Computed values

an isolated pair of neutral N and I atoms, lowest electronic state found, relative to the separate atoms by scalar-relativistic PBE0 (remark: not checked against measurements) → V(r = 1.8 Å) -1.865 eV, V(r = 2 Å) -2.136 eV
Si0.5Ge0.5(100)-(2×1):H with one H per dimer atom, N atom (in C6H18N3Sn; bonded to 2 C and Sn; one of 3 alike) of reacted Sn(NMe2)4 (split into C6H18N3Sn (on Ge) and C2H6N (on Si)), at a coverage of 0.82/nm² by PBEsol ΔSCF on r²SCAN+rVV10 geometries (remark: its lab check passed, but had no case like this; one random arrangement of the alloy; other products may be lower) → N 1s core ionization energy (relative to the vacuum level of the surface with no adsorbate, calibrated using one experimental peak) 402.44 eV
InGaZnO4 (amorphous), Ga atom (bonded to 4 O; 3.92 Å from the defect) at an O vacancy holding one H (charge -1; as H on metal; the missing O was bonded to 1 In, 1 Ga and 1 Zn; nearest metals Ga at 1.4 Å, In at 1.7 Å, Zn at 2.2 Å, Zn at 3.3 Å and In at 3.5 Å) by HSE06 on r²SCAN geometries (remark: such values missed their lab check; a learned potential made the glass; metals trap two of the electrons, and in HSE06 such forms are almost never as stable as charge +1) → C_Q (e²qQ/h) of ⁷¹Ga 22.7 MHz
adsorbed MoO(CH3)Cl3 on Mo(321) by rev-vdW-DF2 (remark: some starts fell apart, so it may be short-lived) → Bader net charge Q_ads -1.99 e, ΔΦ upon adsorption (1 adsorbate per 1.11 nm²) 0.25 eV, ω_max of the adsorbate (harmonic) 3034 cm⁻¹
β-Si3N4(0001) with 6.0 NH2 and 6.0 NH per nm², then modified (added HCl: 2.7 per nm²), recoil ejection of NH4 from the surface, kick along the outward normal to the group NH4 as a whole, which has no covalent bonds to the surface and whose N lies 1.01 Å below the highest atom, 1.50 nm² cell at 0 K by r²SCAN (remark: not checked against measurements; it's an ion on the surface but leaves neutral, so this includes moving an electron) → ΔE for removal of neutral NH4 to infinity (all atoms frozen) 5.71 eV
amorphous WO3 with 4.1 OH per nm² (a model of tungsten's native oxide) versus methylated amorphous SiO2 (a model of SiOCH), with 2.8 Si-CH3 and 1.4 OH per nm², initial uptake of bis(ethylcyclopentadienyl)ruthenium after the inhibitor (dimethylamino)trimethylsilane (100 Pa; a layer with a one-molecule gap in each cell wherever it stays, which leaves SiOCH with none), gas-phase precursor at a pressure of 10 Pa by transition-state theory on r²SCAN+rVV10 (no better than guessing on published processes) (remark: this method missed its lab check on sticking probabilities; first steps on ideal surfaces, not a film's selectivity; one patch of a glass that a learned potential made; the slab may have a lower form; this approach missed its lab check on selectivity; uptake on SiOCH may be too high; uptake on oxidised W may be too low) → log10 of the uptake rate on oxidised W over that on SiOCH at 250 °C -5.2, log10 of the uptake rate on oxidised W over that on SiOCH at 350 °C -5.3
cubic BP, Si_{B} center, in the q = +1 charge state by GGA-PBEsol → shortest Si–P distance around Si (×4) 2.16 Å, longitudinal force constant ΦL(Si–P) for the 4 P atoms nearest to Si 14.2 eV/Å²
pristine Cu(111), tetraisopropoxohafnium adsorbed on a full inhibitor layer of butanethiol (bound by BuSH → C4H9S* + ½ H2; 6.1 per nm²), less one molecule per cell,, 1.48 nm² surface unit cell, gas-phase pressure of 10 Pa by transition-state theory on r²SCAN+rVV10 (remark: not checked against measurements; with estimated vibrations) → log10 of the equilibrium site occupancy (fraction of sites) by the intact molecule at 250 °C, neglecting reactions -8.2
amorphous In-Ga-Zn oxide (In:Ga:Zn = 2:3:1), O atom (bonded to 3 Ga; 3.95 Å from the defect) at interstitial H (charge -1; as a hydroxyl; nearest metals Ga at 2.3 Å, Ga at 2.4 Å, Ga at 2.5 Å, In at 2.5 Å and In at 2.8 Å) by HSE06 on r²SCAN geometries (remark: such values missed their lab check; a learned potential made the glass; it may ionize in a larger cell; metals trap two of the electrons, and in HSE06 such forms are almost never as stable as charge +1) → ¹⁷O quadrupole coupling C_Q (eQV_zz/h) 5.05 MHz
CO adsorbed on Co/Si-terminated CoSi(100) precovered with 3.8 CO per nm², 1.56 nm² surface supercell by RPBE//rev-vdW-DF2 (remark: the same calculation in rev-vdW-DF2 missed its lab check on clean surfaces) → energy of adsorption (negative = exothermic) -1.69 eV
amorphous ternary oxide containing indium and gallium in a mole ratio of 3 to 1, Ga atom (neighbours O at 1.83, 1.84 and 1.84 Å; nearest metal Ga at 2.92 Å; 1.72 Å from the defect) with the most spin in its sphere at an O vacancy (charge +1; the missing O was bonded to 1 In and 2 Ga; nearest metals Ga at 1.7 Å, Ga at 2.2 Å, In at 2.2 Å, In at 3.2 Å and Ga at 3.2 Å) by LAK on r²SCAN geometries (remark: not checked against measurements; a learned potential made the glass; the isotropic part lacks core polarization; this form is never the stable one in HSE06) → isotropic component of the ⁶⁹Ga hyperfine coupling tensor 1708 MHz, principal hyperfine parameter Aii(⁶⁹Ga), smallest by absolute value 1632 MHz, principal value of A(⁶⁹Ga) with the second-largest magnitude 1633 MHz, ⁶⁹Ga hyperfine principal value (largest in magnitude) 1859 MHz
Ca7Tl3N2 (Cmmm, no. 65), relaxed using the r2SCAN functional, c the shortest axis and b the longest by r²SCAN + spin-orbit coupling → ballistic-limit conductance per cross-sectional area, current crossing the (111) plane 0.336 ×10¹⁵ S/m²
(101) surface of α-cristobalite SiO2 with a single-silanol density of 4.9 nm⁻², O atom (in Cl3HfOZn; bonded to Zn and Hf) of the adsorbed product of the step Zn-O-H* + HfCl4 → Zn-O-HfCl3* + HCl (earlier: ZnMe2 binds at O-H and loses Me as CH4, then H2O replaces the grafted group's Me with OH, releasing CH4), at a coverage of 0.61/nm² by r²SCAN on r²SCAN+rVV10 geometries (remark: the product may have lower forms) → ground-state Bader charge of O -1.17 e, net Bader charge of the core-ionized oxygen atom, core-hole charge included -0.70 e, gain in QTAIM electron population of the adsorbate due to the core hole (exaggerates the charge transfer) 0.13
isolated neutral Ar–Ru atom pair, lowest-lying state found, central collision (b = 0), energy in the centre-of-mass frame by scalar-relativistic LDA (remark: not checked against measurements) → minimum internuclear distance at a collision energy of 1 eV 1.951 Å, minimum internuclear distance at a collision energy of 3 eV 1.778 Å, minimum internuclear distance at a collision energy of 10 eV 1.542 Å, minimum internuclear distance at a collision energy of 30 eV 1.293 Å, minimum internuclear distance at a collision energy of 100 eV 1.022 Å, minimum internuclear distance at a collision energy of 300 eV 0.798 Å
Si(100) 2×1 with both atoms of every dimer bearing one H, and F in place of 6.8 H per nm², reaction H(surface) + HF(g) → F(surface) + H2(g), surface unit cell of 1.18 nm² by r²SCAN+rVV10 (remark: this method missed its lab check on metals) → mean energy of reaction for building up this coverage from zero -0.98 eV, interval-averaged reaction energy (coverage from 5.1/nm² to the current coverage) -0.94 eV
aqueous conversion of [Ti(C4H5O4)(OH)3(H2O)] (distorted octahedral, singlet, ligand bound by 2 carboxyl O, protonated at carboxyl O) to [Ti(C4H5O4)(OH)3(H2O)2] (octahedral, singlet, ligand bound by 1 carboxyl O, protonated at carboxyl O), balanced by liquid water; ligand, in any protonation state: succinate by LC-ωPBE-D3(BJ)/SMD//B3LYP-D4 with no outer waters (remark: not checked against measurements) → standard free energy change ΔG° at 25 °C 3.9 kJ mol⁻¹